crystal  symmetry  functional  remark  result
hexagonal MgHf2C  P63/mmc, hexagonal  GGA-PBEsol  -  single-crystal elastic constant C44 15.73 GPa; Poisson's ratio (Voigt–Reuss–Hill average) 0.318
tetragonal BaCaPF  P4/nmm, tetragonal  SevenNet-l3i5+D3(BJ) (machine-learned potential)  -  single-crystal elastic constant C44 12.48 GPa; Poisson's ratio (Voigt–Reuss–Hill average) 0.281; longitudinal acoustic velocity (polycrystalline average) 4.018 km/s; transverse elastic wave velocity in the polycrystal 2.217 km/s; θ_D^el 250.2 K
tetragonal ordered AlP0.8As0.2  I-4, tetragonal  GFN1-xTB (tight binding)  -  single-crystal elastic constant C44 48.72 GPa; Poisson's ratio (Voigt–Reuss–Hill average) 0.276; Vickers hardness predicted by an empirical model 5.525 GPa; longitudinal acoustic velocity (polycrystalline average) 6.767 km/s; transverse elastic wave velocity in the polycrystal 3.762 km/s; θ_D^el 449.0 K
cubic Mg6GeO8  Fm-3m, cubic  GGA-PBEsol  -  single-crystal elastic constant C44 121.1 GPa; Poisson's ratio (Voigt–Reuss–Hill average) 0.205; longitudinal acoustic velocity (polycrystalline average) 8.597 km/s; transverse elastic wave velocity in the polycrystal 5.234 km/s; θ_D^el 802.2 K
MgAg2Se4  I41/a  HSE06  -  single-crystal elastic constant C44 16.47 GPa; highest zone-center phonon frequency of the computed cell 242.8 cm⁻¹; Poisson's ratio (Voigt–Reuss–Hill average) 0.365; longitudinal acoustic velocity (polycrystalline average) 3.446 km/s; transverse elastic wave velocity in the polycrystal 1.590 km/s; θ_D^el 188.8 K
trigonal Ga3PBi2  P3m1, trigonal  PET-OMAD-S (machine-learned potential)  -  single-crystal elastic constant C44 19.25 GPa; Poisson's ratio (Voigt–Reuss–Hill average) 0.313; longitudinal acoustic velocity (polycrystalline average) 3.354 km/s; transverse elastic wave velocity in the polycrystal 1.750 km/s; θ_D^el 193.2 K
TaNbCo6  P4/mmm  MACE-MPA-0 (machine-learned potential)  -  single-crystal elastic constant C44 147.1 GPa; Poisson's ratio (Voigt–Reuss–Hill average) 0.294; longitudinal acoustic velocity (polycrystalline average) 6.033 km/s; transverse elastic wave velocity in the polycrystal 3.260 km/s; θ_D^el 470.8 K
trigonal BaOsAsO6  P312, trigonal  GGA-PBEsol  not the ground state; doubtful  single-crystal elastic constant C44 32.14 GPa; Poisson's ratio (Voigt–Reuss–Hill average) 0.404; longitudinal acoustic velocity (polycrystalline average) 4.498 km/s; transverse elastic wave velocity in the polycrystal 1.803 km/s; θ_D^el 249.9 K
trigonal Mg3Cd2ZnS6  P3m1, trigonal  PET-OMat-S+D3(BJ) (machine-learned potential)  -  single-crystal elastic constant C44 16.39 GPa; Poisson's ratio (Voigt–Reuss–Hill average) 0.365; longitudinal acoustic velocity (polycrystalline average) 5.017 km/s; transverse elastic wave velocity in the polycrystal 2.316 km/s; θ_D^el 274.1 K
trigonal Ba3FeNb2O9  P-3m1, trigonal  MACE-MPA-0 (machine-learned potential)  -  single-crystal elastic constant C44 17.30 GPa; Poisson's ratio (Voigt–Reuss–Hill average) 0.415; longitudinal acoustic velocity (polycrystalline average) 4.885 km/s; transverse elastic wave velocity in the polycrystal 1.859 km/s; θ_D^el 257.3 K
tetragonal YTi2TaO8  I-4m2, tetragonal  PET-OMat-S+D3(BJ) (machine-learned potential)  -  single-crystal elastic constant C44 32.95 GPa; Poisson's ratio (Voigt–Reuss–Hill average) 0.367; longitudinal acoustic velocity (polycrystalline average) 6.944 km/s; transverse elastic wave velocity in the polycrystal 3.185 km/s; θ_D^el 460.5 K
tetragonal Ti2VRh  P4/mmm, tetragonal  PET-OMat-S (machine-learned potential)  -  single-crystal elastic constant C44 73.98 GPa; Poisson's ratio (Voigt–Reuss–Hill average) 0.337; longitudinal acoustic velocity (polycrystalline average) 5.824 km/s; transverse elastic wave velocity in the polycrystal 2.890 km/s; θ_D^el 392.2 K
In4AlP5  R3m  PET-OMAD-S (machine-learned potential)  -  single-crystal elastic constant C44 28.59 GPa; Poisson's ratio (Voigt–Reuss–Hill average) 0.295; Vickers hardness predicted by an empirical model 4.916 GPa; longitudinal acoustic velocity (polycrystalline average) 5.061 km/s; transverse elastic wave velocity in the polycrystal 2.729 km/s; θ_D^el 312.9 K
trigonal ordered ZnSe0.125Te0.875  P3m1, trigonal  PET-OMAD-S (machine-learned potential)  -  single-crystal elastic constant C44 19.80 GPa; Poisson's ratio (Voigt–Reuss–Hill average) 0.299; longitudinal acoustic velocity (polycrystalline average) 3.760 km/s; transverse elastic wave velocity in the polycrystal 2.014 km/s; θ_D^el 222.3 K
hexagonal LaAuPb  P63mc, hexagonal  GGA-PBEsol  -  single-crystal elastic constant C44 45.02 GPa; Poisson's ratio (Voigt–Reuss–Hill average) 0.285; longitudinal acoustic velocity (polycrystalline average) 3.232 km/s; transverse elastic wave velocity in the polycrystal 1.773 km/s; θ_D^el 197.8 K
rhombohedral ordered Sn0.3Ge0.6Si0.1  R3m, rhombohedral  PET-OMat-S (machine-learned potential)  -  single-crystal elastic constant C44 28.46 GPa; Poisson's ratio (Voigt–Reuss–Hill average) 0.240; Vickers hardness predicted by an empirical model 4.763 GPa; longitudinal acoustic velocity (polycrystalline average) 4.287 km/s; transverse elastic wave velocity in the polycrystal 2.508 km/s; θ_D^el 275.5 K
tetragonal CaCuAsN  P4/nmm, tetragonal  PET-OMat-S (machine-learned potential)  -  single-crystal elastic constant C44 38.07 GPa; Poisson's ratio (Voigt–Reuss–Hill average) 0.316; longitudinal acoustic velocity (polycrystalline average) 5.179 km/s; transverse elastic wave velocity in the polycrystal 2.686 km/s; θ_D^el 354.2 K
hexagonal Y2TeSeH2  P-6m2, hexagonal  PET-OMat-S (machine-learned potential)  -  single-crystal elastic constant C44 61.52 GPa; Poisson's ratio (Voigt–Reuss–Hill average) 0.203; longitudinal acoustic velocity (polycrystalline average) 5.064 km/s; transverse elastic wave velocity in the polycrystal 3.092 km/s; θ_D^el 387.2 K
ZnZr3  P-6m2  PET-OMat-S (machine-learned potential)  -  single-crystal elastic constant C44 22.93 GPa; Poisson's ratio (Voigt–Reuss–Hill average) 0.377; longitudinal acoustic velocity (polycrystalline average) 4.080 km/s; transverse elastic wave velocity in the polycrystal 1.813 km/s; θ_D^el 218.0 K
Ga2Al4AsSb5  P3m1  PET-OMat-S (machine-learned potential)  -  single-crystal elastic constant C44 25.99 GPa; Poisson's ratio (Voigt–Reuss–Hill average) 0.252; Vickers hardness predicted by an empirical model 4.442 GPa; longitudinal acoustic velocity (polycrystalline average) 4.471 km/s; transverse elastic wave velocity in the polycrystal 2.574 km/s; θ_D^el 276.9 K
rhombohedral LiAl2BiO6  R3, rhombohedral  MACE-MPA-0+D3(BJ) (machine-learned potential)  -  single-crystal elastic constant C44 78.58 GPa; highest zone-center phonon frequency of the computed cell 670.5 cm⁻¹; Poisson's ratio (Voigt–Reuss–Hill average) 0.275; longitudinal acoustic velocity (polycrystalline average) 6.680 km/s; transverse elastic wave velocity in the polycrystal 3.719 km/s; θ_D^el 569.9 K
rhombohedral Na4ZnP2  R-3m, rhombohedral  PET-OMat-S (machine-learned potential)  -  single-crystal elastic constant C44 6.59 GPa; highest zone-center phonon frequency of the computed cell 413.1 cm⁻¹; Poisson's ratio (Voigt–Reuss–Hill average) 0.270; longitudinal acoustic velocity (polycrystalline average) 4.471 km/s; transverse elastic wave velocity in the polycrystal 2.511 km/s; θ_D^el 283.5 K
Cu5InTe  P4/mmm  MACE-MPA-0 (machine-learned potential)  -  single-crystal elastic constant C44 27.29 GPa; Poisson's ratio (Voigt–Reuss–Hill average) 0.364; longitudinal acoustic velocity (polycrystalline average) 3.856 km/s; transverse elastic wave velocity in the polycrystal 1.784 km/s; θ_D^el 236.0 K
tetragonal VMo2W3  P4/mmm, tetragonal  MACE-MPA-0 (machine-learned potential)  -  single-crystal elastic constant C44 98.39 GPa; Poisson's ratio (Voigt–Reuss–Hill average) 0.338; longitudinal acoustic velocity (polycrystalline average) 5.896 km/s; transverse elastic wave velocity in the polycrystal 2.918 km/s; θ_D^el 391.0 K